Simulation summary

Hf(NEt2)4 adsorbed on bare TiN(100), molecular adsorption, coverage 0.56 nm⁻²
functional: r2SCAN+rVV10
length of the shortest adsorbate-to-surface Hf-N bond: 2.57 Å
length of the shortest adsorbate-to-surface N-Ti bond: 2.48 Å
largest Hf-N bond length change upon adsorption: 0.145 Å
largest C-N bond length change upon adsorption: 0.038 Å
largest C-H bond length change upon adsorption: 0.014 Å

InGaZnO4 (amorphous), H atom (of a hydroxyl; nearest O at 1.009 and 1.59 Å; its O has Ga at 1.95 Å (which has 5 O), Zn at 2.03 Å (5 O), In at 2.26 Å (5 O)) at an O vacancy holding two H (charge +2; as one H on metal and a hydroxyl; the missing O was bonded to 2 In, 1 Ga and 1 Zn; nearest metals Ga at 2.0 Å, In at 2.2 Å, Zn at 2.5 Å, In at 2.5 Å and Zn at 3.2 Å)
functional: LAK on r2SCAN geometries
remark: such values missed their lab check, which had only other elements; a learned potential made the glass
NQCC C_Q for ²H: 0.169 MHz
asymmetry parameter η of the electric field gradient tensor: 0.03

silicon, boron–gallium defect pair (B_Si–Ga_Si), charge -1, spin 1/2, about C3v symmetry, nucleus: Si with 4 Si at 2.36 to 2.40 Å, 3.63 Å from the atom with the most spin, mean of 3 alike
functional: hybrid DFT (HSE06)
remark: probably depends on the cell's size
Voronoi spin population of the atom: 0.043 electrons
N_s↑ − N_s↓ in the atom's PAW sphere: 0.003 electrons
PAW-sphere p spin population of the atom: 0.019 electrons
d-orbital spin population in the atom's PAW sphere: 0.001 electrons

clean (100) surface of MgO, surface Mg atom (bonded to 5 O; 2.2 Å below the adsorbate-free surface's top heavy atom) beside intact adsorbed Si2Cl6, areal coverage of 0.71 per square nanometer
functional: PBEsol ΔSCF on r2SCAN+rVV10 geometries
remark: its lab check passed, but had no case like this; a bond of the surface opens
Mg 2p3/2 chemical shift referenced to the substrate's own Mg 2p3/2 line: 0.44 eV

Cu7Cd4As in Pnnm, r2SCAN structure, axes c < a < b
functional: PBEsol + Boltzmann transport with a constant mean free path
remark: the same calculation in r2SCAN missed its lab check
apparent carrier density 1/(e·abs(⟨R_H⟩)) at 295 K: 5.15 ×10²² cm⁻³
Hall mobility at 295 K divided by the mean free path in nm: 0.738 cm2/V·s

EtSH adsorbed on bare anatase TiO2(101), coverage 0.86 per nm², intact
functional: HSE06-D3//r2SCAN+rVV10
remark: not checked against measurements
adsorption energy E_ads (negative = exothermic): -1.11 eV

non-crystalline In–Ga–Zn oxide with [In]:[Ga]:[Zn] = 3:1:1, O atom (bonded to 2 In and 1 Ga at 1.88 to 2.16 Å), non-defective cell, melt-quench realization 4
functional: HSE06 on r2SCAN geometries
remark: such values missed their lab check; a learned potential made the glass
C_Q(¹⁷O): -3.98 MHz

corundum-type gallium(III) oxide, oxygen vacancies, neutral defects, 1 × 10²⁰ cm⁻³, directionally averaged
functional: PBEsol (partly with r2SCAN force constants) + T-matrix and Boltzmann transport
remark: the same calculation in r2SCAN missed its lab check; may not be converged in the phonon mesh; the change in the bonds probably reaches beyond the atoms calculated; a lower structure may have been missed; this charge state may not be the stable one
κ_L (300 K, boundary MFP 20 nm): 5.31 W/(m K)
κ_L (300 K, boundary MFP 100 nm): 7.95 W/(m K)
κ_L (300 K, boundary MFP 1000 nm): 11.4 W/(m K)

AlN in P63mc, Mg on Al's site at the I2 stacking fault on (0001), charge -1
functional: HSE06 on r2SCAN geometries
remark: not checked against measurements
dopant segregation energy at the site closest to the fault plane, taken from the side of the polar fault with the lower dopant energy, negative values meaning segregation is favored: 0.281 eV
dopant segregation energy at the most favorable site near the fault, taken from the side of the polar fault with the lower dopant energy, negative values meaning segregation is favored: 0.083 eV

gaseous GaMe2(StBu)⁺, doublet, cation of: (tert-butanethiolato)dimethylgallium
functional: ωB97X-D3(BJ)
net Hirshfeld charge on the Ga atom: 0.56 e
charge per CH3 ligand (Hirshfeld): -0.04 e
Hirshfeld charge on the tert-butanethiolato ligand: 0.53 e
Hirshfeld ρ_s(Ga): 0.02
Hirshfeld N_α − N_β for each methyl ligand: 0.02
Hirshfeld spin population on the tert-butanethiolato ligand: 0.94

4H-silicon carbide in P63mc, oxygen–oxygen defect pair (O_C–O_C), 4H host, C1-symmetric defect of net charge +2
functional: RPBE at r2SCAN's lattice
⟨d(O–Si)⟩ (3 neighbors, defect O with the smaller minimum O–Si distance): 1.817 Å
mean O–Si distance over 3 neighbors of the defect O with the longer nearest-Si distance: 1.867 Å

the gas-phase dissociative electron attachment e⁻ + C6H6 → Ph + H⁻, parent molecule: benzene
functional: CCSD(T)//ωB97X-D3(BJ)
remark: not checked against measurements
0 K thermochemical limit for the reaction: 4.08 eV